With MACE-MPA-0 (machine-learned potential), we obtain for W2HfCN2 (P-3m1, #164) a modulus of rigidity (Hill average) of 83.52 GPa, a Young's modulus E in the Hill approximation of 225.6 GPa, a C11 of 401.6 GPa, a C12 of 211.9 GPa, a C13 of 182.1 GPa and a C33 of 332.3 GPa.